DFT results

1. C12H6Li2O4 (P21/c), (111) surface, ending in O (out of HC3O) over 2 H, HC3 (out of HC3O) and H: r²SCAN+rVV10 outer atoms move out from slab middle (O) -0.54 Å
2. TmFe4B (P6/mmm), (10-11) surface, ending in half a plane of Tm over Fe: r2SCAN outer atoms move out from slab middle (Tm) -0.11 Å
3. (2 0 -1) CoDy2Ge2 surface (C2/m), Dy-terminated, with DyGe beneath: r2SCAN outer atoms move out from slab middle (Dy) -0.14 Å
4. BaAuGa (P213), (100) surface, ending in Au over Ba: r2SCAN outer atoms move out from slab middle (Au) -0.62 Å
5. Mn2Ge (P-62m), (10-10) surface, ending in Mn over Ge, Mn and Mn2Ge: r2SCAN outer atoms move out from slab middle (Mn) -0.13 Å
6. (1 0 0) Ta2MgN4 surface (Cmcm), terminated by 0.5 N (out of Ta2MgN4), with MgTa2N3.5 (out of Ta2MgN4) and Ta2MgN4 beneath: r2SCAN outer atoms move out from slab middle (N) -0.18 Å
7. (1 0 0) Ca4As2S surface (I-42d), terminated by a half layer of S, with 2 Ca beneath: r2SCAN outer atoms move out from slab middle (S) -0.20 Å
8. LaCu13 (Fm-3c), (100) surface, ending in half a plane of La over 2 Cu: r2SCAN outer atoms move out from slab middle (La) -0.38 Å